Simulation summary

With HSE06@PBE, we obtain for the (10-10) surface of wurtzite AlN in P63mc (5.4 Å film) a valence band maximum below the vacuum level of 6.56 eV. As measured, AlN (P63mc) has an ionisation energy of 9.5 eV (air-exposed epitaxial film, unchanged after sputter and anneal, synchrotron ARUPS). Calculations on a vanadium-on-titanium substitution in Ruddlesden-Popper Sr$_2$TiO$_4$ (1 of 5 replaced) with PBEsol yield a net μ$_{spin}$ per cell of 0.999 μB and a largest single-site spin moment (m$_{max}$) of 0.752 μB.